zinc aluminum selenide [I-42m] (-2% biaxial strain in the (110) plane) was studied in PET-MAD-S 1.6+D3(BJ) (machine-learned potential), where its strain energy Es equals 6.732 meV per atom and its average in-plane stress (tensile positive) equals -2.403 GPa.

Within LDA, K2CaSn2S4 [C2/m] (remark: doubtful: it includes the strain energy of another functional's geometry) is found to have a formation energy per atom of -1.19 eV/atom.

Within PET-OMat-S (machine-learned potential), W2V4C5Si [P3m1] is found to have a VRH shear modulus G of 151.1 GPa, a modulus of elasticity (Hill average) of 384.6 GPa, an elastic constant C11 of 470.4 GPa, an elastic constant C12 of 174.3 GPa, an elastic constant C13 of 166.0 GPa and an elastic constant C33 of 592.0 GPa.

ScRh2CuB [P4/mmm] was studied in MS0 (remark: doubtful: the cell isn't fully relaxed), where its formation energy per atom equals -0.57 eV/atom.

Cu3Ni [I4/mmm] (on the lattice of Cu3Al) was studied in r2SCAN, where its orientation-averaged ρλ product equals 8.526 10⁻¹⁶ Ω m², its basal-plane ρλ equals 8.833 10⁻¹⁶ Ω m² and its ρ × λ parallel to the c axis equals 7.972 10⁻¹⁶ Ω m².

When Y2O3 (Ia-3) is measured, the band gap is 5.6 eV (approximate value). Within HSE06, A-type yttria [P-3m1] is found to have a theoretical band gap of 5.70 eV.

CsRbAg2Te2 [P-3m1] was studied in r2SCAN+D3(BJ), where its average electron effective mass equals 0.11 m_e.

CrCdAlF6 [P312] was studied in PBEsol (remark: doubtful: it relaxed to a cell whose proportions differ from the given one's by over 8%), where its orientationally averaged effective hole mass (harmonic average) equals 1.038 m_e and its maximum atom-resolved spin moment equals 2.749 μ_B.